First-principles data

Calculations on C28H16S2 (space group P21/c) (under an applied pressure of 4.5 GPa) with r2SCAN+D3(BJ) yield a lowest Γ-point phonon frequency excluding acoustic modes (imaginary reported as negative) of 34.25 cm^-1.
With MACE-MPA-0 (machine-learned potential), we obtain for CdRhF6 (space group P-31c) a lowest Γ-point phonon frequency excluding acoustic modes (imaginary reported as negative) of 68.53 cm^-1.
Calculations on KTaSe2 (space group P63/mmc) with optB88-vdW yield a lowest Γ-point phonon frequency excluding acoustic modes (imaginary reported as negative) of 34.82 cm^-1.
Calculations on VNi7 (space group P-6m2) with DFT (r2SCAN) yield a lowest Γ-point phonon frequency excluding acoustic modes (imaginary reported as negative) of 90.94 cm^-1.
Calculations on C4H6N2Te2Ge (space group Pmmn) (at 1 GPa) with r2SCAN+D3(BJ) yield a lowest Γ-point phonon frequency excluding acoustic modes (imaginary reported as negative) of 22.63 cm^-1.
Calculations on In2PAs (space group P3m1) with MACE-MPA-0 (machine-learned potential) yield a lowest Γ-point phonon frequency excluding acoustic modes (imaginary reported as negative) of 39.62 cm^-1.
Calculations on InGeBi (space group Cm) with DFT (r2SCAN) yield a lowest Γ-point phonon frequency excluding acoustic modes (imaginary reported as negative) of 25.46 cm^-1.
Calculations on YMo4Cu3O12 (space group Im-3) with SevenNet-l3i5 (machine-learned potential) yield a lowest Γ-point phonon frequency excluding acoustic modes (imaginary reported as negative) of -157.1 cm^-1.
With PET-OMat-S (machine-learned potential), we obtain for Hg2GeSiAs4 (space group Fmm2) a lowest Γ-point phonon frequency excluding acoustic modes (imaginary reported as negative) of 22.71 cm^-1.
With PET-OMat-S (machine-learned potential), we obtain for Hf3AlP (space group Cmcm) a lowest Γ-point phonon frequency excluding acoustic modes (imaginary reported as negative) of 64.87 cm^-1.
Calculations on RbH2I (space group Pmmn) with r2SCAN+D3(BJ) (remark: doubtful: it relaxed to a cell whose proportions differ from the given one's by over 8%) yield a lowest Γ-point phonon frequency excluding acoustic modes (imaginary reported as negative) of -202.4 cm^-1.
With MACE-MPA-0 (machine-learned potential), we obtain for Ta2Re4Mo (space group C2/m) a lowest Γ-point phonon frequency excluding acoustic modes (imaginary reported as negative) of 99.81 cm^-1.
Calculations on Pt2Ni2GeSi3 (space group Pm) with MACE-MPA-0 (machine-learned potential) yield a lowest Γ-point phonon frequency excluding acoustic modes (imaginary reported as negative) of 63.30 cm^-1.
Calculations on BaAg2ZnPb (space group Imm2) with PET-MAD-S 1.6 (machine-learned potential) yield a lowest Γ-point phonon frequency excluding acoustic modes (imaginary reported as negative) of 54.34 cm^-1.
Calculations on TlUF6 (space group R-3) with DFT (PBEsol) yield a lowest Γ-point phonon frequency excluding acoustic modes (imaginary reported as negative) of 32.94 cm^-1.
Calculations on C4HClN2S2 (space group P21/c) (at 1.5 GPa) with rVV10 yield a lowest Γ-point phonon frequency excluding acoustic modes (imaginary reported as negative) of 37.91 cm^-1.